crystal & symmetry & system & theory & result \\
\hline
Hf$_{2}$TiVO$_{8}$ & Pmmm, No. 47 & Hf-site Sb (Sb$_{\mathrm{Hf}}$) (site 1 of 2), 1/6 substitution & optB86b-vdW+U+SOC & N(E) within ~0.4 eV of E$_{F}$ 0.323 states/eV per atom; total spin moment m$_{s}$ of the cell 4.054 Bohr magnetons; largest local spin magnetic moment μ$_{spin}$ 1.304 Bohr magnetons; largest magnitude of the atomic orbital moment μ$_{L}$ 0.046 Bohr magnetons \\
TiNi$_{5}$As & P4/mmm, No. 123 & neutral Ti vacancy (VTi), 28-atom supercell & GGA-PBEsol & N(E) within ~0.4 eV of E$_{F}$ 0.398 states/eV per atom \\